First-principles data

We ran HSE06 on a (0 0 1)-oriented CsAuSe₃ surface (C2/c) (3.5 Å thin film) and found that its computed lowest direct bandgap is 2.867 eV.

When SrBiSe₂F (P4/nmm) is calculated with vdW-DF-C09, the computed lowest direct bandgap is 0.662 eV.

When an ultrathin sheet of Mo₂STe₃ (Pmn2₁) (1L) is calculated with GW (G0W0@HSE06), the computed lowest direct bandgap is 1.986 eV.

We ran HSE06 on Y2CF2 (P-3m1) and found that its computed lowest direct bandgap is 2.152 eV.

We ran HSE06 on a (112̄0)-oriented ZnInAsTe surface (R3m) (10.7 Å thin film) and found that its computed lowest direct bandgap is 1.492 eV.

When the (100) surface of YInGaN3 (P21) (10.6 Å film) is calculated with HSE06, the computed lowest direct bandgap is 2.573 eV.

We ran HSE06 on a (1 0 0)-oriented AcHO₂ surface (P2₁/m) (4.3 Å thin film) and found that its computed lowest direct bandgap is 4.326 eV.

We ran HISS+SOC on the (100) surface of CdZn4Te5 (I-4) (9.7 Å film) and found that its computed lowest direct bandgap is 2.358 eV.